r2SCAN predicts that tetragonal Pa₂MgIr₂ intermetallic [P4/mbm] has a ΔH_f of -0.8 eV per atom.
HSE06 predicts that Ba2Sc2O5 [Pbam] has a ΔH_f of -3.3 eV per atom.
r2SCAN gives tetragonal NbVO₅ (niobium vanadium oxide) [P4/nmm] a ΔH_f of -2.7 eV per atom.
r2SCAN+rVV10 predicts that orthorhombic neodymium metaphosphate (NdP₃O₉) [C222₁] has a ΔH_f of -2.7 eV per atom.